compound & space group & theory & mean distance between the ruthenium site and the 12 closest atoms [Å] \\
\hline
monoclinic TiPtRu$_{2}$ & P2$_{1}$/m & r2SCAN & 2.720 \\
monoclinic Ru$_{5}$Co$_{2}$Ni$_{5}$ & C2/m & PBEsol & 2.546 \\
monoclinic V$_{3}$Ru$_{2}$ & C2/m & r2SCAN & 2.713 \\